{"compound": "Ti3Rh4Au", "space_group": "No. 166", "method": "r2SCAN", "atomic volume [Å³/atom]": 14.8}
{"compound": "TaV3Cu2", "space_group": "No. 38", "method": "PET-OMAD-S (machine-learned potential)", "atomic volume [Å³/atom]": 13.2}
{"compound": "CdGa2GeO6", "space_group": "No. 15", "method": "MACE-MPA-0+D3(BJ) (machine-learned potential)", "atomic volume [Å³/atom]": 13.0}
{"compound": "Nb2Ga", "space_group": "No. 139", "method": "r2SCAN", "atomic volume [Å³/atom]": 17.1}